Simulation summary

When monoclinic NaUBr₆ (C2) is calculated with DFT-HSE06, the computed bandgap is 2.84 eV. When trigonal RbNiScCl₆ (P312) is calculated with DFT-HSE06, the computed smallest valence-to-conduction band separation at the same k-point is 4.92 eV.